Calculated properties

Compound; Symmetry; System; Theory; Remark; Result
nickel monosilicide; #62; gold interstitial defect; r2SCAN; "not checked against measurements; it pushes an atom of Ni off its site"; impurity formation energy of Au with μ_Au = E_bulk(Au) 2.28 eV
short-circuited metal-ferroelectric-metal capacitor with (001)-oriented Pca21 Hf0.5Zr0.5O2 and TaN(110) electrodes; -; NaCl-type TaN strained onto a cation-ordered film of 8 cation planes, sharp-interface monodomain model, polarization relative to the cubic CaF₂-type structure; r2SCAN+rVV10; not checked against measurements; electric field in the film perpendicular to the interfaces (positive in the polarisation direction) -3.8 MV/cm
clean monoclinic HfO2(001) surface; -; "etch step *HfF + HF(g) → *HfF-F + H (on 1 O) (HF splitting its H-F bond; once the site has reacted with 1 HF), surface unit cell of 1.06 nm²"; r2SCAN+rVV10; the surface is metastable, as it has a lower form; Hf-F distance of the newly formed bond in the product 2.13 Å
Ge_Mo defect 0.7 Å below the Mo(111) surface; -; -; RPBE on rescaled rev-vdW-DF2 geometries; the same calculation in rev-vdW-DF2 missed its lab check on pure metals; "substitution energy E_sub (Ge on the Mo site, elemental solid reference states) -0.87 eV; ΔE_seg (this site minus the equivalent site at 5.2 Å depth) -1.34 eV"